{"compound": "Ga2Si2O7", "space_group": "C2/c", "system": "carriers: electrons", "method": "HSE06", "electron mass in HSE06, in the lightest direction [mₑ]": 0.38, "electron mass in HSE06, in the heaviest direction [mₑ]": 0.47, "assured density-of-states mass of the electrons in HSE06 [mₑ]": 0.41, "complexity factor of the electrons in HSE06": 1, "assured complexity factor of the electrons in HSE06": 1, "least vertical distance from the electrons' band to the next, near its edge, in HSE06 [eV]": 2.01}